{"formula": "SrScP", "sg": "P4/nmm, tetragonal", "case": "substitutional Cl on the P site, 1-in-8 replacement", "xc": "DFT (LDA)", "remark": "doubtful: it includes the strain energy of another functional's geometry", "substitution energy [eV]": 0.2}